Computed values

MoCo2B4 (space group Immm) was studied in RPBE + Boltzmann transport (remark: the same calculation in r2SCAN missed its lab check), where its a-axis phonon-limited resistivity at 673 K equals 31.6 μΩ-cm, its electron-phonon resistivity at 673 K along [010] equals 28.0 μΩ-cm, its ρ_c(673 K), phonon-limited equals 43.3 μΩ-cm and its phonon-limited electrical resistivity at 673 K, averaged over directions equals 33.2 μΩ-cm.
SiH3CH3(ads) → SiH2CH3(ads) + H(ads) on TaSi2(10-12) (Si termination, Ta precoverage 17.7 nm⁻²) (lateral cell area: 1.53 nm²) was studied in harmonic transition-state theory on rev-vdW-DF2 (remark: this method missed its lab check on clean surfaces' barriers; it may split as it lands; the layer has a lower arrangement that the search missed; further bonds break past the saddle), where its log10 k_f(200 °C) in s⁻¹ equals 10.0, its log10 k_f(300 °C) in s⁻¹ equals 10.6 and its log10 k_f(400 °C) in s⁻¹ equals 10.9.
Within r²SCAN+rVV10, a surface Hf atom (bonded to 6 O, and to N of the adsorbate; 1.4 Å below the adsorbate-free surface's top heavy atom; one of 2 alike) beside intact adsorbed benzotriazole on clean m-HfO2(-111) (surface coverage 0.76 nm⁻²) (remark: at best metastable, as a reacted form is lower) is found to have a shortest Hf–O bond length of 2.04 Å, a length of the longest hafnium–oxygen bond of 2.18 Å and a r(Hf_surf–N_ads) of 2.45 Å.
gaseous SbH2(NiPr2) (name: (diisopropylamido)dihydridoantimony) was studied in G0W0@ωB97X-D3(BJ)//ωB97X-D3(BJ) (remark: not checked against measurements), where its binding energy of occupied level 20, counted from the highest, with levels of like energy grouped equals 24.9 eV and its binding energy of occupied level 21, counted from the highest, with levels of like energy grouped equals 27.4 eV.
Within r²SCAN+rVV10, the band of the antisymmetric deformation of CH3 bonded to three Mo (the higher in wavenumber of 2 such; one mode per cell) at the reacting site after the step OMe* → O* + CH3* (earlier: OMe is adsorbed alone) on Mo(110) with no preadsorbed species (A_cell = 1.1 nm²) (remark: not checked against measurements; the product may have lower forms) is found to have an IR intensity per cell from the dynamic dipole normal to the surface of 0.0 km/mol.
H_i–B_Si in zircon-type HfSiO4 (charge -1, spin 1/2, about C1 symmetry, nucleus: O with 1 Si at 1.65 Å and 2 Hf at 2.08 to 2.26 Å, 2.81 Å from the atom with the most spin) was studied in HSE (remark: this charge is never the stable one), where its smallest-magnitude principal value of the ¹⁷O hyperfine tensor equals -38.5 MHz, its intermediate-magnitude principal value of the ¹⁷O hyperfine tensor equals -38.6 MHz, its largest-magnitude principal value of the ¹⁷O hyperfine tensor equals -60.1 MHz and its core contribution to the ¹⁷O Fermi contact term equals 4.98 MHz.
A random distribution of Ga on the Ir sublattice of Ir (space group Fm-3m) (12.0 defects per 100 lattice sites, static lattice, directionally averaged) was studied in r²SCAN + Kubo-Greenwood on PBEsol geometries, where its residual resistivity ρ_0 equals 52.6 μΩ-cm and its residual resistivity per unit defect concentration equals 4.4 μΩ cm per % of sites.
Within DD-r²SCAN, H_i–V_C in 4H-SiC (quasi-cubic (k) C site, total magnetic moment 1 μB for q = +2 and 0 μB for q = +1, metastable configuration for q = +2) (remark: one charge is never the lowest (negative U); such values missed their lab check) is found to have a PL FWHM (0 K, electron capture, initial charge +2) of 0.44 eV.